Computed values

When Ti2NbAl5 [Pmm2] (-2% biaxial strain in the (100) plane) is calculated with DFT (PBEsol), the average DOS within approximately ±0.2 eV of the Fermi level is 0.482 states/eV per atom. When SbI₂ [I4/mmm, No. 139] is calculated with vdW-DF-cx, the volume per atom is 32.0 Å³ per atom. When CrTiHfN₃ [I4mm, No. 107] is calculated with DFT (PBE), the volume per atom is 10.2 Å³ per atom. When ordered RuGe₀.₂Si₀.₈ [R3̄m, No. 166] (+3.6% [11̄00]/[112̄0] shear strain) is calculated with DFT (PBEsol), the average DOS within approximately ±0.2 eV of the Fermi level is 0.143 states/eV per atom, the energy difference ΔE with respect to the unstrained lattice is 5.679 meV per atom and the shear stress τ is 4.061 GPa. We ran r2SCAN meta-GGA on K₂TeBrF₆ [Fm3̄m, No. 225] and found that its volume per atom is 23.6 Å³ per atom. When BaSrTi₂O₆ [Cm, No. 8] (+5.4% [100]/[010] shear strain) is calculated with DFT (PBE), the electron effective mass is 0.78 mₑ. When CdGa₅P₄ [R3m, No. 160] is calculated with DFT (PBE), the E_form is -0.29 eV/atom. When SnSi₂ [Fm3̄m, No. 225] (at 3 GPa) is calculated with GFN1-xTB (tight binding), the enthalpy relative to the Imma phase is 744.1 meV per atom.